DFT results

CoGeF8 (No. 14)
functional: r2SCAN+U
remark: the magnetic order is undecided
maximum atomic magnetic moment μ_max: 2.27 μB
magnetization: 0.00 T
min(E_non-FM) − EFM: -1 meV per magnetic atom

VLi4F7 (No. 216)
functional: r2SCAN+U
remark: the magnetic order is undecided
maximum atomic magnetic moment μ_max: 1.56 μB
magnetization: 0.16 T
min(E_non-FM) − EFM: 0.0 meV per magnetic atom